First-principles data

baddeleyite (ZrO2), W_Zr center, charge 0, spin 1, about C1 symmetry, nucleus: Zr with 7 O at 2.06 to 2.26 Å, 3.45 Å from the atom with the most spin / DD-PBE0 on HSE06 geometries (remark: hardly checked against measurements for such a metal; the isotropic part is numerically unsure by about 3 MHz; the isotropic part lacks core polarization) / isotropic ⁹¹Zr hyperfine coupling a: -5.40 MHz